{"compound": "clean α-Al2O3(1-102) surface", "system": "etch step *AlCl2 + HCl(g) → *AlCl2-Cl + H (on 1 Cl) (HCl splitting its H-Cl bond; once the site has reacted with 2 HCl), periodic slab with a lateral area of 1.22 nm²", "method": "r²SCAN+rVV10", "remark": "not checked against measurements", "adsorption energy before reaction (negative if bound) [eV]": -0.73}
{"compound": "Si(100)(2×1) with two H atoms per dimer (one on each Si)", "system": "etch step (*Si)2(*SiH)SiBr + Br2(g) → (*Si)2SiBr2 + *SiHBr (Br2 breaking the Si-Si dimer bond), periodic slab with a lateral area of 1.18 nm²", "method": "r²SCAN+rVV10", "remark": "not checked against measurements", "adsorption energy before reaction (negative if bound) [eV]": -0.37}
{"compound": "(110)-oriented CuCl surface", "system": "ligand transfer Cl* + Ga(CH3)3 → CH3* + GaCl(CH3)2, which hands CH3 to a top Cu atom (originally bonded to 3 Cl), lateral cell area of 1.60 nm²", "method": "r²SCAN+rVV10", "remark": "not checked against measurements; the whole slab distorted, so it may not be the real surface", "adsorption energy before reaction (negative if bound) [eV]": -0.62, "reaction energy (from the separated reactants to the separated products, in the surface's lowest form found) [eV]": 0.09}
{"compound": "diamond(100)-2×1 with two H per surface dimer, one on each atom", "system": "etch step (*C)2(*CH)CH + Cl(g) → (*C)2(*CH)C• + HCl(g) (Cl• taking H), lateral cell area of 1.01 nm²", "method": "RPBE//r²SCAN+rVV10", "remark": "not checked against measurements; the gas has taken charge in one state, which semilocal DFT tends to put too low; without the halogen atom's spin-orbit coupling", "adsorption energy before reaction (negative if bound) [eV]": -0.75}
{"compound": "OH-terminated amorphous Ta2O5 (4.7 OH nm⁻²)", "system": "etch step *Ta + *OH + HBr(g) → *Ta-Br + H2O(g) (HBr turning OH into H2O), site Ta initially bonded to O at 1.86, 1.90, 1.93, 1.97, 2.16 and 2.17 Å, 1.27 nm² cell", "method": "HSE06-D3(BJ)//r²SCAN+rVV10", "remark": "not checked against measurements; one patch of a glass that a learned potential made; the surface is metastable, as it has a lower form", "adsorption energy before reaction (negative if bound) [eV]": -0.52, "reaction energy (from the separated reactants to the separated products) [eV]": -0.45, "reaction energy (from the separated reactants to the separated products, at the best site found) [eV]": -0.68, "reaction energy (from the separated reactants to the adsorbed products, before desorption) [eV]": -0.60}
{"compound": "adsorbate-free GaAs(110)", "system": "reaction In(CH3)3(g) → In(CH3)2* + CH3* (dissociative adsorption; In(CH3)2 goes to the As atom and CH3 to the Ga atom) at two bonded surface atoms (bare Ga and bare As), 1.35 nm² slab cell", "method": "HSE06-D3(BJ)//r²SCAN+rVV10", "remark": "not checked against measurements", "adsorption energy before reaction (negative if bound) [eV]": -1.32, "reaction energy (from the separated reactants to the product) [eV]": -2.03}
{"compound": "4H-SiC(0001) saturated with OH, one on every outermost Si atom", "system": "reaction O-H* + WF6 → O-WF5* + HF (first ligand exchange), 0.98 nm² slab cell", "method": "rev-vdW-DF2//r²SCAN+rVV10", "remark": "not checked against measurements; on the hexagonally stacked one of this polytype's two terraces; that state lies past the path's highest saddle", "adsorption energy before reaction (negative if bound) [eV]": -0.02}
{"compound": "amorphous Si3N4 with 4.3 NH2 and 4.3 NH per nm²", "system": "etch step (*N)SiF3 + HF(g) → *NH + SiF4(g) (HF breaking the last Si-N back bond, with a neighbouring group of the surface as the proton's relay; once the site has reacted with 2 HF; the site also has a dative bond to *NH2), at the Si that starts bonded to F at 1.61, F at 1.61, F at 1.63, N at 1.73 and N at 2.15 Å, whose 1.73 Å bond breaks, 1.16 nm² cell", "method": "rev-vdW-DF2//r²SCAN+rVV10", "remark": "not checked against measurements; one patch of a glass that a learned potential made; one site of one small amorphous model; the surface is metastable, as it has a lower form", "adsorption energy before reaction (negative if bound) [eV]": -0.85}
{"compound": "Pd(111) clean surface", "system": "reaction AlMe3 → AlMe2* + Me* (dissociative adsorption), 1.05 nm² slab cell", "method": "RPBE//r²SCAN+rVV10", "remark": "not checked against measurements; its electronic state is in doubt", "adsorption energy before reaction (negative if bound) [eV]": -0.54, "reaction energy (from the separated reactants to the product) [eV]": -0.83}
{"compound": "hydroxylated monoclinic HfO2(-111), with 2.3 terminal OH and 2.3 bridging OH per nm²", "system": "reaction OH* + N2H4 → NHNH2* + H2O (surface group's replacement), periodic cell with a 1.31 nm² cross section", "method": "RPBE//r²SCAN+rVV10", "remark": "not checked against measurements", "adsorption energy before reaction (negative if bound) [eV]": -0.85, "reaction energy (from the separated reactants to the separated products) [eV]": 0.20, "reaction energy (from the separated reactants to the adsorbed products, before desorption) [eV]": -0.06, "desorption energy of the gaseous product [eV]": 0.27}
{"compound": "H-covered Si(001)-2×1", "system": "reaction CH3(g) + H* → CH4(g) (abstraction by a radical) at a surface Ge atom next to Si, 2.36 nm² cell", "method": "HSE06-D3(BJ)//r²SCAN+rVV10", "remark": "not checked against measurements", "adsorption energy before reaction (negative if bound) [eV]": -0.16, "reaction energy (from the separated reactants to the separated products) [eV]": -1.57, "reaction energy (from the separated reactants to the adsorbed products, before desorption) [eV]": -1.73, "desorption energy of the gaseous product [eV]": 0.17}
{"compound": "α-cristobalite SiO2(101) at a single-silanol coverage of 4.9 groups/nm²", "system": "etch step (*O)3Si(CH3) + CF3(g) → (*O)3Si(CH2•) + CHF3(g) (CF3• taking H), periodic slab with a lateral area of 1.63 nm²", "method": "rev-vdW-DF2//r²SCAN+rVV10", "remark": "not checked against measurements", "adsorption energy before reaction (negative if bound) [eV]": -0.21, "reaction energy (from the separated reactants to the separated products) [eV]": -0.05, "reaction energy (from the separated reactants to the adsorbed products, before desorption) [eV]": -0.31, "desorption energy of the gaseous product [eV]": 0.26}